First-principles data

* MoW6 [Fmmm]: GFN1-xTB (tight binding) (remark: without LO-TO splitting) highest phonon wavenumber at q = 0 (without LO–TO splitting) 219 cm^-1
* Sn2NbS6 [P-3m1], P = 3 GPa: LAK DOS within ~0.2 eV of E_F 0.250 states/eV per atom